r²SCAN+D3(BJ) gives MgYCuGa in F-43m a density of states N(E) averaged over approximately E<sub>F</sub> ± 0.2 eV of 0.314 states/eV per atom, an average electron speed at the Fermi level of 8.002 10⁵ m/s, an intraband plasma frequency ω<sub>p</sub> (isotropic average) of 5.479 eV and a ρ<sub>0λ</sub> averaged over transport directions of 13.92 10⁻¹⁶ Ω m².